{"compound": "the Σ81 (778)[1-10] symmetric tilt grain boundary in bcc Mo", "method": "r²SCAN + Landauer transport", "remark": "this method missed its lab check; may not be converged", "specific resistance [fΩ m²]": 0.715, "electron reflection coefficient R (mean) [%]": 46.4, "ballistic Landauer conductance per unit area [×10¹⁵ S/m²]": 0.6489}
{"compound": "isolated Ir adatom at an Ru-alloyed B-type step edge on Ir(111) (Ru in alternate edge sites)", "method": "r²SCAN+rVV10", "remark": "the slab's magnetism may be an artefact; the added element's arrangement is assumed", "E(step foot) − E(terrace) [eV]": -1.124}
{"compound": "otherwise H-terminated Si(001)-(2×1) with rebonded SB steps", "system": "reaction AsH2* + H* → AsH* + H2(g) (elimination from an adsorbed fragment; the group's H leaves with the other site's H) at two neighbouring rebonded atoms at a step's foot (Si-AsH2 and Si-H), 4.73 nm² supercell", "method": "RPBE//r²SCAN+rVV10", "remark": "not checked against measurements; a spin crossing wasn't calculated", "Ea [eV]": 1.97}
{"compound": "gaseous PtBr(CO)", "system": "name: bromo(carbonyl)platinum", "method": "ωB97M-V//ωB97X-D3(BJ)", "remark": "not checked against measurements; unsure, as CCSD(T) disagrees; includes a large, rough spin-orbit shift", "E(neutral) − E(anion) with both at the neutral equilibrium geometry [eV]": 3.19, "adiabatic electron affinity [eV]": 3.34}
{"compound": "alpha-Al2O3", "space_group": "R-3c", "system": "(Ga_Al + H_i) complex, charge -1, C3 symmetry, local vibrational mode: the 2nd highest of 2, a bend or wag of H across its bonds to Ga and Al, 2-fold degenerate", "method": "HSE06 at r²SCAN's lattice", "harm. freq. [1/cm]": 1297}
{"compound": "surface reaction AlH3(ads) + CoCl2(ads) → AlH3Cl(ads) + CoCl(ads) on Al/Co-terminated CoAl(110)", "method": "r²SCAN+rVV10//rev-vdW-DF2", "remark": "this method puts whole depositions too far uphill; the energy of spin polarization is rev-vdW-DF2's; the program warned about an electronic state; the slab's lower magnetic state isn't used", "reaction energy for separately adsorbed reactants and products [eV]": -0.11}
{"compound": "heavily doped InAs (F-43m) with 1.56% substitution of In by Mg ([Mg] = 2.8×10²⁰ cm⁻³)", "system": "neutral dopants in a periodic supercell, lattice constants fixed at the undoped r2SCAN+rVV10 values, without SOC", "method": "r²SCAN", "remark": "not checked against measurements", "free-hole-to-acceptor ratio p/NA": 1}
{"compound": "HfSiO4/Si(001) interface with a nearby oxygen vacancy", "system": "5.7 Å inside the a-HfSiO4 layer, measured from interface 2 at the lower Si (001) face, site with 2 Si neighbours", "method": "HISS", "remark": "one site in one model; not converged with the cell's size; a lower structure may be missing; the same calculation in HSE06 missed its lab check", "effective electron correlation energy, U_eff, of the defect in charge state +1 [eV]": -1.49}
{"compound": "diamond-cubic Ge", "space_group": "Fd-3m", "system": "Ni_Ge center", "method": "r²SCAN", "net atomic charge of Ni from Bader analysis, defect charge state 0 [e]": -0.19, "net atomic charge of Ni from Bader analysis, defect charge state -1 [e]": -0.20, "net atomic charge of Ni from Bader analysis, defect charge state -2 [e]": -0.30}
{"compound": "wurtzite-structure GaN with 8.33% of its cation sites occupied by Nd", "system": "zero stress, one Ga44Nd4N48 special quasirandom structure (SQS), single-domain", "method": "PBEsol", "remark": "not checked against measurements", "e33 [C/m²]": 0.97, "e31 [C/m²]": -0.48, "e15 [C/m²]": -0.31, "clamped-film piezoelectric coefficient e31,f [C/m²]": -0.79}
{"compound": "a-In-Zn-O (In:Zn = 1:3) containing an O_i defect", "system": "at a site where it rests at charge 0 as a peroxide ion, with O bonded to Zn at 1.99 Å, In at 2.20 Å, In at 2.52 Å, and O bonded to Zn at 1.95 Å, In at 2.14 Å, Fermi level at the conduction band minimum, against ½O2", "method": "HSE06 (relaxed in HSE06)", "remark": "a learned potential made the glass; not checked against measurements, and a related check on crystals missed; one site in one model", "defect formation energy, q = 0 [eV]": 0.85, "defect formation energy, q = -1 [eV]": 0.68, "defect formation energy, q = -2 [eV]": 0.01}
{"compound": "water attack on the SiN_x model cluster Si(NH2)2F-NHSiH3 in the aqueous phase with rupture of the Si–N bond", "system": "+4 explicit H2O, pure H2O, associative", "method": "PBE0-D3(BJ)/SMD//B3LYP-D4", "remark": "this method missed its lab check; the change with temperature is unreliable; ωB97M-V's Si-N barriers are far below those from measured etch rates", "per-bond log10 TST rate (rate in s⁻¹) in water alone at T = 80 °C": 3.7, "per-bond log10 TST rate (rate in s⁻¹) in water alone at T = 160 °C": 3.4}